Computed values

Crystal  Symmetry  Theory  Result
trigonal Ca$_3$Hg$_4$Po  P$\bar{3}$m1, trigonal  r2SCAN  current spin polarisation (positive for majority spin) 0.0 %; minimum plasma frequency over all directions 0.29 eV; free-carrier plasma frequency along the direction where it is highest 3.83 eV; resistivity–mean free path product 36.4 10⁻¹⁶ Ω m²; resistivity times electron mean free path along the axis where the product is smallest 24.4 10⁻¹⁶ Ω m²; rms group velocity of electrons at the Fermi energy 6.08 10⁵ m/s
orthorhombic CaGa  Cmcm, orthorhombic  r2SCAN  current spin polarisation (positive for majority spin) 0.0 %
monoclinic La$_4$Y$_2$B$_2$N$_7$  C2/m, monoclinic  r2SCAN+rVV10  current spin polarisation (positive for majority spin) 0.0 %; rms group velocity of electrons at the Fermi energy 4.46 10⁵ m/s; minimum plasma frequency over all directions 0.84 eV; resistivity–mean free path product 80.7 10⁻¹⁶ Ω m²; resistivity times electron mean free path along the axis where the product is smallest 38.1 10⁻¹⁶ Ω m²; product of bulk resistivity and mean free path along the least favourable axis 276.7 10⁻¹⁶ Ω m²
Y8Ru4N3  P4/mmm  r2SCAN+rVV10  current spin polarisation (positive for majority spin) 0.0 %; rms group velocity of electrons at the Fermi energy 5.01 10⁵ m/s; minimum plasma frequency over all directions 1.02 eV; resistivity–mean free path product 17.3 10⁻¹⁶ Ω m²; resistivity times electron mean free path along the axis where the product is smallest 11.9 10⁻¹⁶ Ω m²; product of bulk resistivity and mean free path along the least favourable axis 183.0 10⁻¹⁶ Ω m²
LiHfSiAs  P4/nmm  r2SCAN  current spin polarisation (positive for majority spin) 0.0 %
tetragonal Fe$_2$MnGa  P4/mmm, tetragonal  r2SCAN  current spin polarisation (positive for majority spin) 13 %; minimum plasma frequency over all directions 3.15 eV; free-carrier plasma frequency along the direction where it is highest 3.68 eV; resistivity–mean free path product 15.3 10⁻¹⁶ Ω m²; resistivity times electron mean free path along the axis where the product is smallest 14.8 10⁻¹⁶ Ω m²; product of bulk resistivity and mean free path along the least favourable axis 16.3 10⁻¹⁶ Ω m²
hexagonal Zr$_2$Rh  P6$_2$22, hexagonal  r2SCAN  current spin polarisation (positive for majority spin) 0.0 %; minimum plasma frequency over all directions 1.74 eV; free-carrier plasma frequency along the direction where it is highest 1.77 eV; resistivity–mean free path product 27.5 10⁻¹⁶ Ω m²; resistivity times electron mean free path along the axis where the product is smallest 26.9 10⁻¹⁶ Ω m²; product of bulk resistivity and mean free path along the least favourable axis 27.8 10⁻¹⁶ Ω m²
TaNbTe4  P2/m  r2SCAN+rVV10  current spin polarisation (positive for majority spin) -18 %; rms group velocity of electrons at the Fermi energy 4.54 10⁵ m/s; minimum plasma frequency over all directions 2.27 eV; resistivity–mean free path product 18.8 10⁻¹⁶ Ω m²; resistivity times electron mean free path along the axis where the product is smallest 14.8 10⁻¹⁶ Ω m²; product of bulk resistivity and mean free path along the least favourable axis 38.7 10⁻¹⁶ Ω m²